DFT results

r²SCAN gives interstitial Cu in Zr [P63/mmc] a Cu site moment, m(Cu) of 0.0 μ_B, an Ω_rel of 15.7 Å^3 and a nearest Cu–Zr separation of 2.45 angstrom. r²SCAN predicts that interstitial Cu (Cu_i) diffusion in AlCTa2 [P63/mmc] has a transition-state copper magnetic moment of 0.0 μ_B, a relaxation volume at the saddle point of 9.4 Å^3, a d_min(Cu-Al) at the TS of 2.21 angstrom and a d_min(Cu-Ta) at the TS of 2.54 angstrom.